We ran DFT-r2SCAN on the La-Pd compound LaPd (Fm3̄m, cubic) (spin polarization neglected) and found that its volume per atom is 27.4 Å³ per atom.
We ran two-component LDA on GdRu₃Si₂ (gadolinium ruthenium silicide) (P6/mmm, hexagonal) and found that its defect-free positron lifetime τ_bulk is 137 ps.
We ran DFT-r2SCAN on Li₂Y₂Cu₂P₃ (lithium yttrium copper phosphide) (P3̄m1, trigonal) and found that its formation energy is -1.10 eV per atom.
When Li16Ga15AlO32 (R-3m) is calculated with DFT-r2SCAN, the magnetic moment per atom is 0.00 μ_B/atom.
When GaHf₁₁N₁₂ (gallium hafnium nitride) (P6̄2m, hexagonal) is calculated with DFT-r2SCAN, the volume per atom is 12.0 Å³ per atom.
We ran VASP (PBEsol, Makov-Payne) on AlGaN of 88% aluminum composition grown at 1300 °C and Δμ(N) = −1 eV with 10^19.5 silicon atoms per cm³ and found that its common logarithm of the number of conduction electrons per cubic centimetre is 19.23, its log10 of the fixed negative charge density in cm⁻³ is 18.34 and its donor supersaturation is 0.176 eV.
We ran DFT-r2SCAN on Rb₂PtF₆ (rubidium platinum fluoride) (P3̄m1, trigonal) and found that its magnetic moment per atom is 0.00 μ_B/atom.
We ran DFT-HSE06 on CaMg2Cl6 (P-31m) and found that its calculated Eg (direct) is 6.76 eV.
When RbLuS₂ (rubidium lutetium sulfide) (R3̄m, rhombohedral) is calculated with the study of doping limits (r2SCAN+rVV10, against HSE06's band edges), the E_pin(p-type) − E_VBM is -0.40 eV and the n-type dopability limit below the conduction-band minimum (CBM) is -0.65 eV.
When a (0 0 1) slab of TiV₂Ru₅Ge₂ (titanium vanadium ruthenium germanide) (I4/mmm, tetragonal) is calculated with RPBE, the ΔE_N (RPBE) is -0.36 eV.
We ran DD-r2SCANH with spin-orbit coupling on As₂O₃ (Pna2₁, orthorhombic) and found that its DD-r²SCANH direct–fundamental gap difference Eg,dir − Eg is 0.12 eV.
We ran DFT-PBE on a (0 1 0) slab of La-Ni compound LaNi (Cmcm, orthorhombic) (spin polarization neglected) and found that its E_vac − EF is 2.36 eV.
We ran HSE (25% exact exchange in Si, 33% in Ge) on as-grown Si:Ga (Ga concentration 10^19.3 cm⁻³, growth at 950 °C) and found that its acceptor binding energy is 0.0513 eV.
We ran DFT-r2SCAN on Cs2Al2O(PO4)2 (P-1) and found that its volume per atom is 16.8 Å³ per atom.
We ran r2SCAN+U on LiFeSnO₄ (lithium iron tin oxide) (Imma, orthorhombic) and found that its magnetic moment per atom is 0.00 μ_B/atom.
When YAlO₃ (yttrium aluminum oxide) (Imma, orthorhombic) is calculated with DFT-r2SCAN, the shear modulus G is 107 GPa and the Young's modulus (Y) is 274 GPa.